Calculated properties

Within r2SCAN, the (010) orthorhombic Al4AuBa2Pt surface (space group Amm2, orthorhombic) (t_film = 6.4 Å) is found to have a calculated bandgap energy of 0.00 eV.
Within AM05, In substituting for Ag (4-fold site) in Sr2Ag3ZnAl4 (space group C222) (1 in 9) is found to have a substitution energy E_sub of -0.07 eV.
In-site Hg in hexagonal AuIn (space group P63/mmc, hexagonal) (substituted fraction x = 1/16) was studied in SevenNet-l3i5 (machine-learned potential), where its substitution energy E_sub equals 0.50 eV.
Within r2SCAN, monoclinic HfPtSe6Zr (space group Cm, monoclinic) is found to have a calculated largest gap near E_F of 0.864 eV and a calculated E_LUMO − E_HOMO of 0.864 eV.
Within r2SCAN, the (110) surface of La3AuS6 (space group P-1) (7.1 Å film) is found to have a surface energy σ of 0.59 J/m².
Within PBEsol, monoclinic Ag2Al2S3Te (space group C2, monoclinic) is found to have a ⟨ε_∞⟩ of 6.972 and a n_∞ (orientational average) of 2.640.
the (100) tetragonal CuIn4Pd surface (space group I422, tetragonal) (t_film = 13.2 Å) was studied in PBEsol, where its surface energy σ equals 0.92 J/m².
Measurements on bulk LaRhSi2 (oC16 (CeNiSi2 type), Cmcm) find a band gap of 0 eV (a metal, no gap). Within HSE06, the (001) orthorhombic LaRhSi2 surface (space group Cmcm, orthorhombic) (t_film = 6.3 Å) is found to have a calculated bandgap energy of 0.00 eV.
Within PET-OMat-S (machine-learned potential), a neutral vacancy on the Se sublattice (site 1 of 10) in monoclinic MoSe10Ta4 (space group Cm, monoclinic) (pure-element reservoirs, 45-atom supercell) (remark: doubtful: it includes the strain energy of another functional's geometry) is found to have a formation energy of 2.98 eV.
the (010) orthorhombic Co3FePd3 surface (space group Imm2, orthorhombic) (t_film = 7.1 Å) was studied in PET-OMat-S (machine-learned potential), where its surface energy σ equals 1.96 J/m².
Within PBEsol, a (101) film of CaCoSb2 (about 8 Å thick (on the ordered crystal's own axes), with P for the outermost Sb) is found to have an avg. NN distance r_NN of 2.543 Å, a distance between the outermost atomic planes of 6.111 Å and a nearest-neighbor distance between a substituted site and the rest of the film of 2.144 Å.
When undoped Mg2SiO4 (forsterite, Pnma) is measured, the band gap is 8.7 eV (300 K, normal-incidence specular reflectance). Within r2SCAN, Bi substituting for Mg (site 2 of 2) in Mg2SiO4 (space group P-3m1) (1 in 12) is found to have a calculated largest gap near E_F of 3.160 eV and a calculated E_LUMO − E_HOMO of 1.152 eV.
Within HSE06, tetragonal Al4Ca2Pd3Pt (space group P-4m2, tetragonal) is found to have a N(E) within ~0.4 eV of E_F of 0.388 states/eV per atom.
Within RS-DDH, P-site Pb (3-fold site) in orthorhombic MgP2 (space group Cmce, orthorhombic) (substituted fraction x = 1/48) is found to have a calculated largest gap near E_F of 0.482 eV, a calculated E_LUMO − E_HOMO of 0.482 eV, a net spin magnetic moment per cell of 1 μ_B and a maximum atom-resolved spin moment of 0.175 μ_B.
Sb-site Sn in trigonal InSb (space group P3m1, trigonal) (substituted fraction x = 1/18) was studied in LDA (remark: doubtful: it includes the strain energy of another functional's geometry), where its substitution energy E_sub equals 0.61 eV.
Within PBEsol, tetragonal BaBi2Mn2 (space group I4/mmm, tetragonal) (remark: not the ground state) is found to have an average volume per atom of 27.2 Å³ per atom.
trigonal Co10IrNi3 (space group P3m1, trigonal) was studied in SevenNet-0 (machine-learned potential), where its formation energy from the elements equals 0.04 eV atom⁻¹.
Within HSE06, the (100) surface of AgAl (space group P4/nmm) (8.6 Å film) is found to have a N(E) within ~0.2 eV of E_F of 0.342 states/eV per atom.
Within HISS+SOC, triclinic Nb4Ni2S8Se3Te (space group P1, triclinic) is found to have a calculated bandgap energy of 0.00 eV.
Pt-site Ag (site 1 of 4) in trigonal CuPt2 (space group P3m1, trigonal) (substituted fraction x = 1/24) was studied in PBEsol, where its substitution energy E_sub equals 0.48 eV.
The (010) surface of SrCuMnTe3 (space group P21/m) (6.2 Å film) was studied in HSE06, where its net spin moment equals 0.67 μB per atom.
orthorhombic Cu8In (space group Immm, orthorhombic) was studied in PET-MAD-S 1.6 (machine-learned potential), where its shear modulus (VRH average) equals 48.68 GPa, its E_Hill equals 128.9 GPa, its maximum zone-centre vibrational frequency of the computational cell equals 219.5 cm⁻¹, its Poisson's ratio (Voigt–Reuss–Hill average) equals 0.324, its polycrystalline P-wave velocity equals 4.516 km s⁻¹ and its transverse sound velocity v_t of the polycrystalline aggregate equals 2.305 km s⁻¹.
Co2Pt3 (space group Fmmm) was studied in PBEsol (remark: doubtful: it relaxed to a cell whose proportions differ from the given one's by over 8%), where its transverse sound velocity v_t of the polycrystalline aggregate equals 2.617 km s⁻¹ and its Debye temperature from elastic wave velocities equals 366.5 K.
the (100) orthorhombic BO2SeY surface (space group Cmc21, orthorhombic) (t_film = 5.6 Å) was studied in PBEsol, where its surface energy σ equals 0.40 J/m².
Within BLYP, Cu-site Au in trigonal Al2CoCuNi (space group P3m1, trigonal) (substituted fraction x = 1/6) is found to have a N(E) within ~0.4 eV of E_F of 0.583 states/eV per atom.
Within HSE06, the (11-20) trigonal AsHf4PSb2 surface (space group P-3m1, trigonal) (t_film = 5.7 Å) is found to have a work function φ of 4.07 eV.
Cl-site Se (next to 5 Ag and 1 Na) in tetragonal Ag2Cl3Na (space group I4/mmm, tetragonal) (substituted fraction x = 1/15) was studied in HSE06, where its calculated largest gap near E_F equals 2.358 eV and its calculated E_LUMO − E_HOMO equals 0.000 eV.
Within r2SCAN, the (110) tetragonal AuMg4Pd5 surface (space group P4/mmm, tetragonal) (t_film = 9.1 Å) (remark: doubtful) is found to have a N(E) within ~0.2 eV of E_F of 0.355 states/eV per atom.
Within HSE06, a neutral Ga vacancy (next to 1 In, 1 Se and 2 Te) in a sheet of In2Ga2Se3Te (32-atom cell) (remark: doubtful) is found to have a work function φ of 6.09 eV.
tetragonal Hf3Te2 (space group I4/mmm, tetragonal) was studied in vdW-DF3-opt2, where its average volume per atom equals 24.3 Å³ per atom.
TaNbPd6 (space group P-6m2) was studied in LDA, where its average volume per atom equals 14.7 Å³ per atom.
monoclinic ordered MoSe0.5Te1.5 (space group Pm, monoclinic) was studied in r2SCAN+rVV10+SOC, where its N(E) within ~0.2 eV of E_F equals 0.246 states/eV per atom.